Simulation summary

At the PBEsol level, Be2CCaS (space group P3m1) shows a conduction-band effective mass of 0.60 m0. At the LDA level, a two-dimensional structure of brucite H2MgO2 (1L nanosheet) (remark: doubtful) shows a conduction-band effective mass of 0.51 m0. At the r2SCAN+rVV10 level, PbBr2 (space group P63mc) shows a conduction-band effective mass of 0.44 m0. At the PBEsol level, ordered CaZr0.5Ti0.5O3 (space group I4/m) (remark: doubtful) shows a conduction-band effective mass of 0.92 m0. According to PBEsol, HfLi2Na6O6 (space group P1) has a conduction-band effective mass of 0.43 m0. According to GLLB-SC, pyrite-type MgTe2 (space group Pa-3) has a conduction-band effective mass of 0.53 m0. According to PBE, Al3In3O12W (space group R3) has a conduction-band effective mass of 0.34 m0. At the r2SCAN+rVV10 level, a two-dimensional structure of ordered GeSb2Se1.5Te2.5 (space group Cm) (1L nanosheet) shows a conduction-band effective mass of 0.14 m0. At the LDA level, ordered Al0.125In0.125Ga0.75As (space group I-42m) shows a conduction-band effective mass of 0.03 m0. According to PBE, rhombohedral AlLaO3 (space group R-3c) has a conduction-band effective mass of 0.97 m0. According to rev-vdW-DF2, ordered W0.5Mo0.5Se2 (space group C2/m) (remark: doubtful) has a conduction-band effective mass of 0.54 m0. At the PBE level, ordered MgSn0.5Si0.5N2 (space group P2_1) shows a conduction-band effective mass of 0.27 m0. According to r2SCAN, O4Sn3Zn (space group Pmm2) has a conduction-band effective mass of 0.47 m0. According to BLYP, CuLi2S4V (space group P-42m) has a conduction-band effective mass of 2.51 m0. At the LDA level, a sheet of WMo2S3Se3 (space group Cm) (2 layers) (remark: doubtful) shows a conduction-band effective mass of 0.58 m0. At the PBEsol level, Zn5CdSe3Te3 (space group P31m) shows a conduction-band effective mass of 0.08 m0.